Calculated properties

crystal; case; theory; remark; result
triclinic HfZrO4(001) [baddeleyite (001)]/trigonal AlPO4(10-10); -; r2SCAN+rVV10 with HSE06 band edges; -; "valence offset (film less substrate) 2.80 eV; conduction offset (film less substrate) 0.33 eV"
As-doped NiSi(212)/Si(001) interface (As on Si site); 1.69×10¹⁴/cm²; DFT-r2SCAN; "a nearly equal site gives another shift; an idealized interface; this method failed its lab check"; shift of the electron barrier (doped less clean) -0.31 eV
InAs/Al0.5625Ga0.4375Sb on GaSb(001); -; HSE06 + spin-orbit coupling; -; "electron barrier from the first layer into the second 1.328 eV; hole barrier from the first layer into the second -0.359 eV; calculated first layer's gap 0.263 eV; calculated second layer's gap 1.232 eV"
a-ZrO2/crystalline Nb3Sc interface, with 2 interfacial O atoms per nm²; -; DFT-r2SCAN; "a learned potential made the glass; this method failed its lab check"; effective work function 3.750 eV
IrSn2 on 4H-SiC(000-1); -; DFT-r2SCAN; -; interface energy 1.62 J/m²
Ni(001) coating on BaSO4(001) (baryte structure); -; r2SCAN+rVV10; -; spacing 2.10 Å
junction between InP and MgSSe (Se fraction 0.875), strained to InP (110); -; HSE06 + spin-orbit coupling; -; "hole barrier from the first layer into the second 1.443 eV; calculated first layer's gap 1.384 eV; calculated second layer's gap 3.573 eV"
ZrCu5 on AlGaN2(0001); -; DFT-r2SCAN; -; interface energy 0.71 J/m²